Crystal & Case & Theory & Remark & Result \\
\hline
interstitial H in a-InGaZnO₄ at a reduced density of 5.53 g/cm³ & 168-atom cell, configuration 3 & DD-PBE0 + transition-state theory with r²SCAN prefactors & a learned potential made the glass; the activation energy is too high, to judge by measurements; the highest saddle's energy is only estimated & activation energy of the defect's diffusivity (charge +1, 100 to 400 °C) 1.28 eV; log10 of the diffusivity's Arrhenius prefactor in cm²/s (charge +1, 100 to 400 °C) -2.5 \\
O-site vacancy in amorphous quaternary In–Ga–Zn–O, In:Ga:Zn = 1:2:1 & 171-atom cell, configuration 1 & HSE06 (relaxed in HSE06) + transition-state theory with r²SCAN prefactors & a learned potential made the glass; not checked against measurements & activation energy of the defect's diffusivity (charge +2, 100 to 400 °C) 1.59 eV; log10 of the diffusivity's Arrhenius prefactor in cm²/s (charge +2, 100 to 400 °C) -0.3 \\
O-site vacancy in amorphous quaternary In–Ga–Zn–O, In:Ga:Zn = 3:2:1 & 174-atom cell, configuration 2 & HSE06 + transition-state theory with r²SCAN prefactors & a learned potential made the glass; not checked against measurements; the highest saddle's energy is only estimated; corrected for the glass's own relaxation & activation energy of the defect's diffusivity (charge +2, 100 to 400 °C) 1.40 eV; log10 of the diffusivity's Arrhenius prefactor in cm²/s (charge +2, 100 to 400 °C) -0.9 \\